Simulation summary

compound & space group & case & method & remark & ¹⁷⁷Hf isotropic hyperfine parameter a_iso [MHz] & ¹⁷⁷Hf dipolar HFC A_dip (A∥ = A_iso + 2A_dip) [MHz] \\
\hline
monoclinic HfO2 & P21/c & Ca on Hf's site next to Ta on Hf's site, charge 0, spin 1/2, about C1 symmetry, nucleus: Hf with 7 O at 2.04 to 2.26 Å, 3.98 Å from the atom with the most spin & PBEsol on HSE06 geometries & this charge is never the stable one; the isotropic part lacks core polarization & 2.96 & 3.83 \\
hafnon (HfSiO₄) & - & N–Si complex (N_O–Si_Hf), charge 0, spin 1/2, about Cs symmetry, nucleus: Hf with 7 O at 2.11 to 2.25 Å and 1 N at 2.41 Å, 2.41 Å from the atom with the most spin & DD-PBE0 on HSE06 geometries & the isotropic part lacks core polarization & -13.3 & -0.68 \\
HfZrO4 & Pc & Al on Zr's site next to W on Hf's site, polar orthorhombic phase, Hf and Zr in alternate (001) planes, charge -3, spin 1, about C1 symmetry, nucleus: Hf with 7 O at 2.07 to 2.22 Å, 3.31 Å from the atom with the most spin & DD-PBE0 on HSE06 geometries & hardly checked against measurements for such a metal; the isotropic part lacks core polarization & 5.28 & 0.44 \\